First-principles data

Compound, Symmetry, System, Theory, Result
Fe2CoPt2Ni, P4mm, "(110) surface, 3.7 Å film", r²SCAN, density of electronic states g(E) within roughly 0.2 eV on either side of the Fermi level 0.787 states/eV per atom; degree of spin polarisation around EF -56.16 %; maximum local spin moment 3.408 μB
NbMoS3Se, "Pm, no. 6", -, TM, density of electronic states g(E) within roughly 0.2 eV on either side of the Fermi level 0.558 states/eV per atom